## CaBi2O4 [C2/m], electrons
HSE06 + SOC results
thermopower at 900 K for a doping level of 1e+18 cm⁻³: -572 μV K⁻¹
thermopower at 900 K for a doping level of 1e+19 cm⁻³: -375 μV K⁻¹
thermopower at 900 K for a doping level of 1e+20 cm⁻³: -188 μV K⁻¹